Calculated properties

reaction NiCp(NO)(g) + Si2H6(g) → NiSi2(s) + CpH(g) + 5/2 H2(g) + NO(g) by rev-vdW-DF2 (remark: this method missed its lab check, putting depositions too far uphill) => reaction energy (electronic) -0.52 eV, reaction free energy at 200 °C with each gas at 1 bar -1.96 eV, reaction free energy at 300 °C with each gas at 1 bar -2.24 eV, reaction free energy at 400 °C with each gas at 1 bar -2.52 eV
gaseous GeCl3Br, name: bromotrichlorogermane by ωB97M-V//ωB97X-D3(BJ) (remark: not checked against measurements) => adiabatic ionisation potential (AIP) 10.82 eV, EA_vert 0.81 eV, adiabatic electron affinity EA_ad 2.07 eV, vertical detachment energy of the anion 3.55 eV
wurtzite AlN with Mg on 16.7% of the cation sites and Ta on 8.33% of the cation sites, (0001) film at -2% biaxial strain, one quasi-random Al36Mg8Ta4N48 cell, single domain by r2SCAN+rVV10 (remark: not checked against measurements) => C11 369 GPa, C12 158 GPa, C13 116 GPa, C33 341 GPa, C44 94 GPa
NiAl(110) + 4.3 F/nm² (adsorbed on the bare surface), reaction F(g) → F(surface), 0.92 nm² cell by RPBE//r2SCAN+rVV10 (remark: r2SCAN+rVV10 missed its lab check; a rebuilt layer, which a real surface needn't reach) => integral reaction energy at this coverage, averaged from zero coverage -4.57 eV
aqueous cleavage of the Si-N bond of SiF3-N(SiH3)2 (a cluster model of silicon nitride) by NH2OH (by its O), 3 further explicit waters, etchant at 1 mol/L, associative path by LC-ωPBE-D3(BJ)/SMD//B3LYP-D4 (remark: this method missed its lab check; ωB97M-V's Si-N barriers are far below those from measured etch rates) => largest free energy barrier at 25 °C measured from the reactants or any preceding minimum 58.4 kJ/mol, common logarithm of the transition-state theory (TST) rate per bond per second in 1 molar etchant at 25 °C 2.6
amorphous HfO₂ with 6.7 F/nm², reaction Hf* + 4 F* + Zn(C2H5)2(g) → Hf vacancy + HfF3(C2H5)(g) + ZnF(C2H5)(g) at a top Hf atom (originally bonded to 5 F and 1 O), 1.19 nm² cell by ωB97M-V//r2SCAN+rVV10 (remark: r2SCAN+rVV10 missed its lab check on which materials etch; one patch of a glass that a learned potential made; the surface is metastable, as it has a lower form) => energy change of the overall reaction per etched atom 5.53 eV
Si(111) surface with all other surface sites capped by H, reaction Si2H6(g) → SiH3* + SiH3* (dissociative adsorption) at two neighbouring top atoms (bare Si and bare Si), 1.15 nm² cell by r2SCAN+rVV10 (remark: not checked against measurements) => ΔE_ads before reaction (negative if bound) -0.31 eV, reaction energy with the separated reactants as the zero of energy, to the product -2.79 eV
reaction Rh(Me-amd)* + H* → Rh* + HMe-amd* on Rh(111), HMe-amd: N,N'-dimethylacetamidine, Me-amd: N,N'-dimethylacetamidinate by optB88-vdW//rev-vdW-DF2 (remark: the same calculation in rev-vdW-DF2 missed its lab check; the saddle is only one stage's, and another may be higher; DFT didn't follow the whole path) => ΔE‡ from the separately adsorbed reactants 0.63 eV
AlIr [Pm-3m], isolated 0.75 nm thick (100) slab, 5 atomic layers, both faces Al-terminated by r2SCAN (remark: magnetic here, unlike the bulk, perhaps spuriously) => relaxed d_1,2 (top layer = 1) 1.467 Å, relaxed d_2,3 (top layer = 1) 1.577 Å, relaxed d_3,4 (top layer = 1) 1.577 Å
3L-WS₂ in the AbA-BcB-CbC configuration, sites lettered from the bottom, anions in capitals by LDA (remark: not checked against measurements) => computed energy band gap 1.09 eV
sapphire (Al₂O₃), nitrogen-nitrogen pair (N_O–N_O), in its lowest form at each charge by HSE06 (remark: the supercell may bias an open shell's anisotropy; not checked against measurements) => formation energy shift per percent of tensile biaxial (001) strain, q = +2, at EF = EV -93 meV/%, rate of change of the formation energy with uniaxial-stress tensile strain along [100], q = +2, Fermi energy at the valence band edge, lowest value over orientations -62 meV/%, strain coefficient of the formation energy (tension positive) for uniaxial loading along [100] with free lateral relaxation, most positive over orientations, charge +2, Fermi level at EV -16 meV/%
gas-phase reaction Si(OtBu)4 + HF → SiF(OtBu)3 + tBuOH by PBE0-D3(BJ) (remark: not checked against measurements; the barrier from the reactants' complex may be much higher) => one-step activation enthalpy at 298 K relative to the separated reactants 76.4 kJ/mol, entropy change from separated reactants to the transition state of one step (298 K, 1 bar) -148 J/(mol K)